rock-salt barium sulphide, +2.4% biaxial strain in the (111) plane by PBEsol => strain energy Es 7.713 meV per atom, average in-plane normal stress (+ tensile, − compressive) 1.630 GPa
C4H7I2NS2 (Cc) by vdW-DF3-opt2 => reciprocal of the direction-averaged inverse hole effective mass 3.567 mₑ
intermetallic Co7Ni2 (P-31m) by MACE-MPA-0 (machine-learned potential) (remark: without LO-TO splitting) => highest Γ-point phonon frequency 236 cm^-1
intermetallic TaRh2Al5 (Cm) by PBEsol => DOS within ~0.2 eV of EF 0.337 states/eV per atom
InAl4P4As (I-4) by r2SCAN => compression modulus 83 GPa
ZnTe (zinc telluride) (P6422), -2% biaxial strain in the (10-10) plane by r2SCANh => theoretical VBM–CBM gap 1.40 eV [expt.: unstrained ZnTe (zincblende, F-43m): band gap 2.28 eV (300 K)]
barium strontium calcium sulfide (BaSrCa2S8) (P422) by HLE17 => me* 0.65 mₑ
intermetallic Pt2AgAuGa4 (Pm) by HSE06 => V/N 16.8 Å3/atom
CsS3Cl (R3m) by AM05 => min. optical phonon freq. at Γ (imag. as negative) -114.4 cm^-1
sodium lithium zinc telluride (NaLiZnTe2) (I-4m2) by LDA (remark: doubtful: the cell is unstable against strain in DFT) => second-order elastic constant C11 72.54 GPa, second-order elastic constant C12 8.99 GPa, second-order elastic constant C13 15.87 GPa, second-order elastic constant C33 73.72 GPa, second-order elastic constant C44 -8.87 GPa
intermetallic WIrCu4 (F-43m) by PET-OMAD-S (machine-learned potential) => min. optical phonon freq. at Γ (imag. as negative) 84.35 cm^-1
VTe2 (P63mc), at 0.5 GPa by HSE06 (remark: doubtful) => magnetization M 0.50 Bohr magnetons per atom